First-principles data

gas-phase negative ion formation via e⁻ + SiF3Br → SiF3⁻ + Br by CCSD(T)//ωB97X-D3(BJ) (remark: not checked against measurements) → thermochemical onset at 0 K 1.86 eV
GaN [P63mc], B on Ga's site at the prismatic stacking fault on (11-20), with a shift of 1/2[1-101], charge 0 by r2SCAN → Bader charge on B at the site closest to the fault plane 2.17 e, dNN(B), site closest to fault plane 1.634 angstrom, QTAIM charge of B at a site remote from the fault 2.19 e, B nearest-neighbour distance far from the fault plane 1.662 angstrom, relaxation volume at a bulk-like site far from the fault plane -13.3 Å^3
hydroxylated α-Al2O3(0001) with a bridging OH density of 15.3 nm⁻², band of the antisymmetric deformation of CH3 bonded to Si (6 modes per cell) at the reacting site after the step O-H* + SiMe3(NMe2) → O-SiMe3* + HNMe2, 1.4 nm² surface cell by r2SCAN+rVV10 (remark: not checked against measurements; the product may have lower forms) → out-of-plane IR intensity per cell 6.2 km/mol
non-crystalline Si3N4 with 4.3 surface NH2 and 4.3 surface NH per square nanometer, reaction [C4H11O3Si]* + Ru(tmm)(CO)3 → [C4H11O3Si]Ru(tmm)(CO)2* + CO (Ru(tmm)(CO)3 = tricarbonyl(trimethylenemethane)ruthenium) at a full inhibitor layer of butyltrihydroxysilane (bound by Si(nBu)(OH)3 + NH2* → SiC4H11O3* + NH3; 3.4 per nm²), less one molecule per cell,, surface cell area 1.16 nm² by r2SCAN+rVV10 (remark: one patch of a glass that a learned potential made; the reference layer relaxed to a lower form; the slab has a lower form) → interatomic distance between the reacting ruthenium and oxygen atoms at the transition state 2.73 angstrom, interatomic distance between the reacting ruthenium and carbon atoms at the transition state 2.79 angstrom
isolated neutral Li–Mg atom pair, lowest-lying state found, unrestricted orbitals by scalar-relativistic PBE0 (remark: unlike r2SCAN's) → N↑ − N↓ at 0.1 Å separation 1
unpassivated, adsorbate-free Si(001) surface, 2×1, reaction SiH3Cl(g) → SiH3* + Cl* (dissociative adsorption; the two halves go to facing atoms of two dimer rows) at whichever two nearby dimer atoms give the lowest path (bare Si and bare Si), 2.36 nm² supercell by r2SCAN+rVV10 (remark: not checked against measurements) → adsorption energy before reaction (negative if bound) -0.48 eV, energy of the product at the best site found, relative to the separated reactants -2.33 eV
an isolated pair of neutral B and Cu atoms, lowest electronic state found, relative to the separate atoms by scalar-relativistic LDA (remark: not checked against measurements) → interaction energy at a separation of 0.35 Å 813.9 eV, interaction energy at a separation of 0.4 Å 583.8 eV, interaction energy at a separation of 0.45 Å 426.1 eV, interaction energy at a separation of 0.5 Å 312.1 eV, interaction energy at a separation of 0.6 Å 167.3 eV, interaction energy at a separation of 0.7 Å 91.12 eV
TiBr2 adsorbed on Si-terminated C54-TiSi2(111) by r2SCAN+rVV10//rev-vdW-DF2 (remark: the same calculation in rev-vdW-DF2 missed its lab check) → formation energy with Ti(s), HBr(g) and H2(g) as reference states -3.98 eV
α-cristobalite SiO2(101) with 4.9 single Si-OH groups per nm², reaction O-Mo(NMe2)3* → O-Mo(NMe2)(NMeCH2)* + HNMe2 (hydrogen transfer between ligands; following O-H* + Mo(NMe2)4 → O-Mo(NMe2)3* + HNMe2; the grafted Mo is bonded to one O of the surface), 1.63 nm² supercell by ωB97M-V//r2SCAN+rVV10 (remark: not checked against measurements; a spin crossing wasn't calculated) → activation energy 1.49 eV, Ea,rev (from adsorbed products) 1.18 eV, overall energy barrier including desorption (largest rise from any state to a later one) 1.49 eV
polar o-phase (Pca21) HfO2 (111) film with 5 layers of metal ions and vacuum on both sides, polar direction c, strained +3% along both in-plane directions, no surface passivation by LDA on r2SCAN+rVV10 geometries (remark: not checked against measurements) → relative energy of the identically strained bulk counterpart (unstrained monoclinic P21/c bulk taken as zero) 147.5 meV per cation, vacuum level (VL) offset of the +P face with respect to the −P face -0.73 eV
gas-phase reaction MoO2I2 → MoOI2 + O by a collision-limit estimate on CCSD(T)//PBE0-D3(BJ) with Lindemann falloff (remark: not checked against measurements) → upper-limit log10 k (k in s⁻¹) at 300 °C with 100 Pa of N2 as bath gas -35.7
rutile tin dioxide, Ga–vacancy defect pair (Ga_Sn–V_O), global-minimum configuration found for each charge state by HSE06 (remark: the supercell may bias an open shell's anisotropy; its two charges lie on unlike sites or axes; not checked against measurements) → defect level E(+2/+1) − Ev, hydrostatic strain with ΔV/V₀ = -1.5% 0.073 eV, defect level E(+2/+1) − Ev, hydrostatic strain with ΔV/V₀ = +1.5% 0.140 eV, defect level E(+2/+1) − Ev, (001) biaxial strain of -2% 0.058 eV, defect level E(+2/+1) − Ev, (001) biaxial strain of +2% 0.182 eV, ε(+2/+1) − E_VBM for the lowest-energy orientation under [100] uniaxial stress at -1% strain 0.107 eV, ε(+2/+1) − E_VBM for the lowest-energy orientation under [100] uniaxial stress at +1% strain 0.117 eV
isolated neutral Tc–Os atom pair, lowest electronic state found, classical scattering, repulsive part of the potential, Os projectile on a stationary Tc target, lab-frame energy by scalar-relativistic r2SCAN (remark: not checked against measurements) → nuclear stopping cross-section Sn(E) at E = 294 eV 625 eV Å², nuclear stopping cross-section Sn(E) at E = 883 eV 1290 eV Å², nuclear stopping cross-section Sn(E) at E = 2943 eV 2590 eV Å², nuclear stopping cross-section Sn(E) at E = 8829 eV 4380 eV Å²
tetragonal SrNi2As2 [I4/mmm], DFT-r2SCAN optimised crystal structure by r2SCAN + Boltzmann transport with a constant relaxation time (remark: this method missed its lab check on Hall coefficients for a constant mean free path; so anisotropic that a polycrystal's value can lie far from the mean) → ordinary Hall coefficient R0 at 295 K in a weak field parallel to a (negative for electron-like carriers) 1.21 ×10⁻¹⁰ m³/C, ordinary Hall resistivity per unit field ρH/B at 295 K for weak B along c (negative for electron-like conduction) -1.27 ×10⁻¹⁰ m³/C, direction-averaged initial slope dρ_H/dB of the ordinary Hall resistivity at 295 K (negative if electron-like) 0.386 ×10⁻¹⁰ m³/C
zinc-blende ZnSe [F-43m], C substitutional on Se (C_Se), Δμi = 0 for all elements, relative to the elemental phases by rev-vdW-DF2 with HSE06 band edges (remark: not checked against measurements) → formation energy (EF = Eg/2) 4.95 eV, equilibrium charge state for a mid-gap Fermi level -1 e
porous organosilicate glass (SiCOH) with two methyl groups to three Si (modelled as Si27C18O45H54), reaction Si-CH3 + HCl → Si-Cl + CH4 of one molecule with one Si-CH3 bond, at one 1.84 Å bond picked as typical, with the attacked Si bonded to 3 O and 1 C, and the leaving C to 3 H and 1 Si at angles of 111°, 111° and 112° to the bond, at the transition state by r2SCAN+rVV10 (remark: the glass is a bond-switching model) → imag. freq. (rest of host fixed) 282 cm^-1, distance of the departing carbon atom from the attacked silicon atom 2.24 angstrom, internuclear distance r between the attacked silicon and the chlorine of the attacking molecule 2.78 angstrom, distance d(Cl–H) between the molecule's Cl and the H being transferred 1.86 angstrom, leaving C–transferred H separation 1.20 angstrom
amorphous InGaZnO4 with 6.9 OH per nm², reaction O-H* + HfCl4 → O-HfCl3* + HCl at a full inhibitor layer of butanethiol (bound by BuSH + OH* → C4H9S* + H2O; 5.2 per nm²), 1.16 nm² cell by r2SCAN+rVV10 (remark: not checked against measurements; a higher saddle may lie on the way; from a constrained structure, not a true saddle; one patch of a glass that a learned potential made; the slab has a lower form; the true top may be higher) → transition-state energy relative to the separated reactants 0.62 eV, activation barrier from the adsorbed state 1.14 eV, change in transition-state energy due to the inhibitor (inhibited − uninhibited, most favorable site on each) 2.45 eV
SiHCl3/Mo(111) by r2SCAN+rVV10//rev-vdW-DF2 (remark: the same calculation in rev-vdW-DF2 missed its lab check on binding energies; some starts fell apart, so it may be short-lived) → adsorption Gibbs free energy ΔG_ads(T, p) at T = 200 °C and p = 10 Pa, harmonic approximation 0.32 eV, adsorption Gibbs free energy ΔG_ads(T, p) at T = 300 °C and p = 10 Pa, harmonic approximation 0.55 eV, adsorption Gibbs free energy ΔG_ads(T, p) at T = 400 °C and p = 10 Pa, harmonic approximation 0.78 eV
fluorine incorporated in place of oxygen in an amorphous oxide of In, Ga and Zn in the atomic ratio 1:1:2, former O site (originally 3 × Zn at 1.93/2.01/2.11 Å, 1 × In at 2.08 Å) by HISS (remark: a learned potential made the glass; not checked against measurements; one site in one model) → charge-state transition level (1+/1−) under the CBM -0.04 eV
a-In-Ga-O (cation ratio In:Ga = 3:1), In atom (bonded to 6 O; 3.81 Å from the defect) at an O vacancy (charge +2; the missing O was bonded to 3 In and 1 Ga; nearest metals In at 2.4 Å, In at 2.4 Å, In at 2.7 Å, Ga at 3.0 Å and Ga at 3.5 Å) by HSE06 on r2SCAN geometries (remark: such values missed their lab check, which had only other elements; a learned potential made the glass; includes a lasting rearrangement of the glass; the sign means little, as η is near 1) → QCC C_Q for In-115 154 MHz
monoclinic CuAl [C2/m], interstitial F (F_i), β = 125° by r2SCAN (remark: not checked against measurements) → relative formation energy of F (most stable site = 0) under extreme Cu-rich conditions, at which a native defect forms at no energy cost 0.14 eV, relative formation energy of F (most stable site = 0) under extreme Al-rich conditions, at which a native defect forms at no energy cost 0.59 eV, E_f − E_f,min for F sites at mid-range chemical potentials 0.36 eV
Ge–Ge bond rupture on H₂O attack in aqueous medium (germanium represented by the cluster GeH(OH)2–GeH3), direct reaction in pure water with 3 more waters included explicitly, no intermediate adduct by LC-ωPBE-D3(BJ)/SMD//B3LYP-D4 (remark: this method missed its lab check; ωB97M-V's barriers for Ge and SiGe are far above those from measured etch rates) → ΔG‡(25 °C, largest rise from reactants or any earlier minimum) 159.9 kJ/mol, log10 of the per-bond transition state theory rate in s⁻¹ at 25 °C in pure H2O -15.2
gas-phase ion-pair formation e⁻ + Ga(allyl)Me → Ga(allyl)⁺ + CH3⁻ + e⁻ by r2SCAN-D4//ωB97X-D3(BJ) (remark: not checked against measurements) → thermochemical onset at 0 K 8.54 eV
electron-impact ion-pair formation from gas-phase GeHF giving GeF⁺ and H⁻ by PBE0-D3(BJ)//ωB97X-D3(BJ) (remark: not checked against measurements) → thermochemical onset at 0 K 9.69 eV
perovskite polymorph of BaTiO3, epitaxial (111) film fully strained on SrRuO3, R3m phase by LDA (remark: not checked against measurements) → strain energy with respect to the stress-free structure 63.9 meV per formula unit, average in-plane normal stress (positive in tension) -8.5 GPa, applied in-plane strain ε∥ (biaxial, tensile > 0) -2.12 %
model 2 of the a-SiO2/a-InGaZnO4 interface with a nearby oxygen vacancy, interface 1, depth 1.7 Å into a-SiO2, first shell of 2 Si, Fermi energy at the a-InGaZnO4 VBM, molecular O2 as reference by r2SCAN (remark: one site in one model; includes a wider rearrangement of the stack; not converged with the cell's size; not checked against measurements) → defect formation energy in charge state +2 3.15 eV
(100)-(2×1) Si0.5Ge0.5 with one F on each dimer atom, etch step (*Si)2(*SiF)GeF + F(g) → (*Si)2GeF2 + *SiF• (F• breaking the Ge-Si dimer bond, from the Ge side), bonded neighbors of one Ge in the initial state: F (1.74 Å), Si (2.40 Å), Si (2.41 Å), Si (2.46 Å), lateral cell area 1.22 nm² by r2SCAN+rVV10 (remark: one random arrangement of the alloy) → product-state length of the new Ge-F bond 1.74 angstrom
monoclinic HZO [Pc], interstitial N (N_i), polar orthorhombic phase, Hf and Zr in alternate (001) planes, charge -1, on the O site with 2 Zr at 2.04 to 2.16 Å and 1 Hf at 2.13 Å, atom: Hf with 7 O at 2.04 to 2.87 Å and 1 N at 2.15 Å, 2.2 Å from the defect by HSE06 ΔSCF on r2SCAN geometries (remark: such values missed their lab check, which had only other elements; the frozen core may make Hf's shifts 10 to 20% too large) → change in hafnium 4f binding energy from its perfect-crystal value -0.40 eV
gaseous SiMe3(OEt), name: ethoxytrimethylsilane by r2SCAN-D4//ωB97X-D3(BJ) (remark: not checked against measurements) → vertical ionization potential 9.13 eV, adiabatic ionisation energy 8.80 eV
oxygen vacancy near the a-HfO2/a-In3GaZn2O8 interface, z = 4.4 Å into a-HfO2 (z = 0 at interface 1), bonding neighbors: 3 Hf by HSE06 (remark: one site in one model; one charge is only metastable; the glass itself may hold the carrier; this method missed its lab check) → Et − Ev (+1/0), a-In3GaZn2O8 3.08 eV, trap level (+1/0) below EC of a-In3GaZn2O8 -0.82 eV, Et − Ev (+1/0), a-HfO2 3.54 eV, trap level (+1/0) below EC of a-HfO2 2.01 eV
bixbyite In2O3 [Ia-3], Cr on In's site, charge +1, spin 1, on the In site with 6 O at a mean 2.19 Å, about C2 symmetry by HSE06 → sum of Cr atomic spin populations 2.07 electrons, sum of In atomic spin populations 0.03 electrons, sum of O atomic spin populations -0.10 electrons
4H-SiC(0001), with one H on each top Si atom, after adsorbing 3.1 HF per nm², 0.98 nm² supercell by r2SCAN+rVV10 (remark: a rebuilt layer, which a real surface needn't reach; on the hexagonally stacked one of this polytype's two terraces) → mean Bader charge of added H bonded to 1 C 0.03 e, mean H-C bond length for added H bonded to 1 C 1.092 angstrom